Calculated properties

HfTiV2O8 (Pm) by LDA (remark: doubtful: it includes the strain energy of another functional's geometry) → energy of mixing from TiVO4 and HfVO4 in the Pmc21 structure -1.121 meV/atom